DFT results

[PBEsol on HSE06 geometries] bixbyite In2O3 (Ia-3), Zn on In's site, charge 0, spin 1/2, on the In site with 6 O at a mean 2.19 Å, about C2 symmetry, nucleus: In with 6 O at 2.17 to 2.22 Å, 2.22 Å from the atom with the most spin, mean of 2 alike (remark: a lower, rearranged state exists; the isotropic part lacks core polarization): A_iso(¹¹⁵In) = -61.6 MHz, b(¹¹⁵In) (A∥ = a + 2b) = -0.50 MHz